Ca2CrVO6 (space group P21/c) was studied in r²SCANh, where its computed minimum direct band gap equals 1.85 eV, its density equals 4.40 g/cm^3 and its signed distance to the hull of all other phases (positive above) equals 51 meV/atom. Within HSE06 hybrid DFT, SrMn2OTe2 (space group Pmmn) is found to have a computed minimum direct band gap of 2.97 eV.